With r²SCAN, we obtain for IrCu (space group P4/mmm) a computed band gap of 0.00 eV.
Calculations on the (10-10) facet of Sn6CuAu5 (space group P-3m1, #164) (film 7.5 angstroms in thickness) with PBE+D3(BJ) yield a computed band gap of 0.00 eV.
With RPBE, we obtain for NbTaSe3 (space group P21/m, #11) a computed band gap of 0.00 eV.
Calculations on the (110) facet of sphalerite (zinc sulfide) (film 9.6 angstroms in thickness) with HSE06@PBE yield a computed band gap of 3.44 eV. Measurements on bulk ZnS (zincblende, F-43m) find a band gap of 3.54 eV (300 K, direct).